1. Al2Ti6N (No. 164): vdW-DF2 formation energy -0.6 eV/atom
2. thortveitite (scandium disilicate): optB86b-vdW (remark: doubtful: it includes the strain energy of another functional's geometry) formation energy -3.4 eV/atom
3. AgMgInS3 (Cm): PET-OMat-S (machine-learned potential) formation energy -0.8 eV/atom
4. MgTl2Cl4 (C2/m): r²SCAN+SOC formation energy -1.6 eV/atom
5. ordered Na0.75Li1.25S (No. 6): MACE-MPA-0+D3(BJ) (machine-learned potential) formation energy -1.3 eV/atom
6. Rb4OCl2 (No. 139): WC (remark: doubtful: it includes the strain energy of another functional's geometry) formation energy -1.5 eV/atom
7. Ga3Zr4Si5 (No. 8): r²SCAN+SOC (remark: doubtful: it includes the strain energy of another functional's geometry) formation energy -0.6 eV/atom
8. EuZn2GaSi (I4mm): r²SCAN formation energy -0.5 eV/atom
9. BeSrSbH (No. 156): GGA-PBEsol formation energy -0.6 eV/atom
10. ZrHfMg2N4 (No. 10): AM05 (remark: doubtful: it includes the strain energy of another functional's geometry) formation energy -1.6 eV/atom
11. PdYP (No. 216): GGA-PBEsol formation energy -1.1 eV/atom
12. AlInPSb (No. 156): PET-OMat-S (machine-learned potential) formation energy -0.2 eV/atom